{"formula": "VHfNbC₃", "sg": "P3m1", "xc": "PBEsol", "near-Fermi-level density of states (DOS, window half-width ≈ 0.2 eV) [states/eV per atom]": 0.303, "Voigt–Reuss–Hill shear modulus [GPa]": 210.9, "isotropic Young's modulus in the Voigt–Reuss–Hill (VRH) scheme [GPa]": 510.1, "single-crystal elastic constant C11 [GPa]": 559.2, "single-crystal elastic constant C12 [GPa]": 151.1, "single-crystal elastic constant C13 [GPa]": 165.9}
{"formula": "IrAsTe(001) surface", "sg": "P2₁/c", "case": "12.4 Å thick film", "xc": "SCAN+rVV10", "electron affinity (EA) [eV]": 4.66}
{"formula": "CaCu₄P₂(001) surface", "sg": "P4₂/mnm", "case": "9.4 Å thick film", "xc": "PBEsol", "E_vac − EF [eV]": 4.19}
{"formula": "SrNiSi₂", "sg": "R-3m", "xc": "r2SCAN+rVV10", "near-Fermi-level density of states (DOS, window half-width ≈ 0.2 eV) [states/eV per atom]": 0.295, "average vF [10⁵ m/s]": 6.626}
{"formula": "Pd2B", "sg": "Pnnm", "case": "Ga substituting for Pd, 1 in 16", "xc": "HSE06", "near-Fermi-level density of states (DOS, window half-width ≈ 0.4 eV) [states/eV per atom]": 0.189}
{"formula": "MgCd₂Se₃(10-10) surface", "sg": "P-3m1", "case": "3.4 Å thick film", "xc": "HSE06", "nearest-neighbor distance averaged over all atoms [Å]": 2.526, "slab thickness between the outermost nuclei [Å]": 3.059, "shortest interatomic distance [Å]": 2.455}
{"formula": "Zr2S", "sg": "P63/mmc", "case": "neutral Kr interstitial, 24-atom cell, S-rich", "xc": "PBEsol", "E_f [eV]": 6.82}
{"formula": "Cd₂Zn₂S₃Se(11-20) surface", "sg": "R3m", "case": "4.0 Å thick film", "xc": "HSE06", "theoretical Eg (direct) [eV]": 3.270}